HSE06 on r2SCAN geometries predicts that an O atom (bonded to 3 In and 1 Ga; 3.34 Å from the defect) at an O vacancy with one H 2.6 Å away (charge -1; as H on metal; the missing O was bonded to 2 In and 2 Zn; the metals nearest to the vacant site are In at 1.6 Å, In at 1.9 Å, Zn at 2.6 Å, Zn at 2.7 Å and Zn at 2.9 Å) in amorphous multicomponent oxide with In, Ga and Zn cations in a mole ratio of 5:1:6 (remark: such values missed their lab check; a learned potential made the glass; it may ionize in a larger cell; metals trap two of the electrons, and in HSE06 such forms are almost never as stable as charge +1; the sign means little, as η is near 1) has an electric quadrupole coupling constant C_Q of the O-17 nucleus of 3.12 MHz.
HSE06 gives a vacant Si site near the interface of SiO$_{2}$ on 4H-SiC(11$\bar{2}$0) (in 4H-SiC, 5.3 Å from interface 1, site coordinated by 4 C) (remark: one site in one model; this method missed its lab check) an isotropic C$\bar{1}$3 hyperfine coupling of the atom with the largest spin density, charge state -1 of 43.0 MHz.
TASK on r2SCAN+rVV10 geometries predicts that 2H-MoS2 (P63/mmc) with N on 1.56% of the S sites (5.8×10²⁰ cm⁻³) (bulk layered crystal, periodic array of neutral dopants, at the undoped r2SCAN+rVV10 lattice, no spin-orbit coupling) (remark: the same calculation in HSE06 missed its lab check; the mass is rough, as the band is strongly mixed) has a hole optical mass of 0.969 m₀ and an unscreened free-carrier plasma energy of 0.906 eV.
r2SCAN+rVV10 predicts that a loss peak (mostly the umbrella of CH3 bonded to Al) in the infrared difference spectrum (after less before, reacting groups only, field normal to the surface, 20 cm-1 line width) of the step Cl* + AlMe2* → AlMe2Cl (earlier: AlMe2Cl monomer dissociates at its bond to Cl) on bare Ir(111) (1.0 nm² cell) (remark: such values missed their lab check in r2SCAN+rVV10; the product may have lower forms) has an ω$_{harm}$ of 1190 cm^-1.